- noncentrosymmetric orthorhombic Pca2₁ polymorph of ZrO₂, (111) orientation, 0% biaxial strain, uniform P reversal, +P → tetragonal → -P: LDA (remark: not checked against measurements) ΔE_sw (switching barrier) 39.8 meV per formula unit, half the switched polarization along c 56.4 μC/cm²
- polar orthorhombic (Pca21) ZrO₂ with Mg on 3.12% of the cation sites and compensating vacancies on 1.56% of the O sites, biaxially strained (-3%) (001) film, single Zr₃₁MgO₆₃ SQS, coherent polarization reversal through the tetragonal structure: r2SCAN+rVV10 (remark: not checked against measurements) ΔE_sw (switching barrier) 36.2 meV per formula unit, energy difference between the reversed and initial states at fixed dopant positions 11.6 meV per formula unit, half the switched polarization along c 58.9 μC/cm²
- polar orthorhombic (Pca21) ZrO₂ with Y on 6.25% of the cation sites and compensating vacancies on 1.56% of the O sites, biaxially strained (-1%) (001) film, single Zr₃₀Y₂O₆₃ SQS, coherent polarization reversal through the tetragonal structure: PBEsol (remark: not checked against measurements) ΔE_sw (switching barrier) 30.3 meV per formula unit, energy difference between the reversed and initial states at fixed dopant positions 14.0 meV per formula unit, half the switched polarization along c 51.5 μC/cm²
- wz-GaN with O impurities on 6.25% of anion lattice sites, compensated by vacancies on 2.08% of cation lattice sites, no applied stress, Ga₄₇N₄₅O₃ supercell, polarization reversed uniformly by way of the layered hexagonal phase: r2SCAN+rVV10 (remark: not checked against measurements) ΔE_sw (switching barrier) 450.5 meV per formula unit, energy difference between the reversed and initial states at fixed dopant positions 0.0 meV per formula unit
- wurtzite GaN with 8.33% Yb on the cation sublattice, zero stress, single Ga₄₄Yb₄N₄₈ SQS, lowest-energy unconstrained switching path found, 48 f.u. reversed: LDA (remark: not checked against measurements) ΔE_sw (switching barrier) 104.4 meV per formula unit
- polar o-Hf₀.₅Zr₀.₅O₂ with 6.25% of the cations replaced by Ti, (001) film, equibiaxial strain +3%, one SQS realization (Hf₁₅Zr₁₅Ti₂O₆₄), lowest unconstrained path found for polarization switching in 32 f.u.: r2SCAN+rVV10 (remark: not checked against measurements; the path passes a structure below both polar states; its saddle is one of uniform reversal) ΔE_sw (switching barrier) 4.6 meV per formula unit
- Hf₀.₅Zr₀.₅O₂ (polar orthorhombic, Pca2_1) co-doped with Ga on 3.12% and Sc on 3.12% of cation sites, with charge-compensating vacancies on 1.56% of the O sublattice, stress-free, single Hf₁₅Zr₁₅GaScO₆₃ special quasirandom structure, collective polarization reversal through the nonpolar tetragonal intermediate: HSE06 on r2SCAN+rVV10 geometries (remark: not checked against measurements) ΔE_sw (switching barrier) 47.6 meV per formula unit
- polar o-Hf₀.₅Zr₀.₅O₂ with 6.25% of the cations replaced by Si, (111) film, equibiaxial strain 0%, one SQS realization (Hf₁₅Zr₁₅Si₂O₆₄), lowest unconstrained path found for polarization switching in 32 f.u.: HSE06 on r2SCAN+rVV10 geometries (remark: not checked against measurements; may be too low) ΔE_sw (switching barrier) 7.0 meV per formula unit
- polar orthorhombic (Pca21) Hf₀.₅Zr₀.₅O₂ with Cd on 3.12% of the cation sites and compensating vacancies on 1.56% of the O sites, stress-free, one SQS (Zr₁₆Hf₁₅CdO₆₃), homogeneous switching, polar layers become spacers and spacers become polar: PBEsol (remark: not checked against measurements; another path to the same state is lower) ΔE_sw (switching barrier) 103.2 meV per formula unit
- wurtzite GaN with 16.7% Y on the cation sublattice, (0001) film, equibiaxial strain -1%, one SQS realization (Ga₄₀Y₈N₄₈), lowest unconstrained path found for polarization switching in 48 f.u.: LDA (remark: not checked against measurements) ΔE_sw (switching barrier) 97.7 meV per formula unit
- polar o-HfO₂ co-doped on the cation sublattice with Sc (12.5%) and Nb (12.5%), no applied stress, one quasirandom Hf₂₄Sc₄Nb₄O₆₄ supercell, single-domain homogeneous reversal, Pbcm-mediated, O crossing from one side of the cation planes to the other: r2SCAN+rVV10 (remark: not checked against measurements) ΔE_sw (switching barrier) 147.6 meV per formula unit, energy difference between the reversed and initial states at fixed dopant positions 1.3 meV per formula unit, half the switched polarization along c 67.6 μC/cm²
- wurtzite Al₀.₆₇Sc₀.₃₃N with 16.7% B on the cation sublattice, ε = -2% (biaxial), (0001) film, Al₂₄Sc₁₆B₈N₄₈ SQS supercell, collective wurtzite-to-wurtzite inversion via the layered-hexagonal geometry: r2SCAN (remark: not checked against measurements) ΔE_sw (switching barrier) 295.6 meV per formula unit, energy difference between the reversed and initial states at fixed dopant positions 22.1 meV per formula unit
- polar orthorhombic (Pca21) Hf0.5Zr0.5O2 with Gd on 6.25% of the cation sites, Si on 3.12% of the cation sites and compensating vacancies on 1.56% of the O sites, stress-free, one quasi-random Zr15Hf14Gd2SiO63 cell, uniform polarization reversal with the polar and spacer layers swapping roles: r2SCAN+rVV10 (remark: not checked against measurements; includes an atom's hop to another site) ΔE_sw (switching barrier) 34.1 meV per formula unit, energy difference between the reversed and initial states at fixed dopant positions 23.5 meV per formula unit, half the switched polarization along c 42.8 μC/cm²
- polar orthorhombic (Pca21) Hf0.5Zr0.5O2 with Ga on 6.25% of the cation sites and compensating vacancies on 1.56% of the O sites, (111) film at 0% biaxial strain, one quasi-random Hf15Zr15Ga2O63 cell, lowest unconstrained path found for polarization reversal in 32 formula units: LDA (remark: not checked against measurements) ΔE_sw (switching barrier) 30.6 meV per formula unit
- wurtzite Al₀.₆₇Sc₀.₃₃N with 4.17% Y on the cation sublattice, stress-free, single Al₃₀Sc₁₆Y₂N₄₈ special quasirandom structure, collective polarization reversal through the hexagonal-BN-like intermediate: PBEsol (remark: not checked against measurements) ΔE_sw (switching barrier) 57.7 meV per formula unit, energy difference between the reversed and initial states at fixed dopant positions 1.6 meV per formula unit
- wurtzite Ga₀.₇₅Sc₀.₂₅N with 8.33% Gd on the cation sublattice, zero stress, single Ga₃₂Sc₁₂Gd₄N₄₈ SQS, lowest-energy unconstrained switching path found, 48 f.u. reversed: r2SCAN+rVV10 (remark: not checked against measurements) ΔE_sw (switching barrier) 78.6 meV per formula unit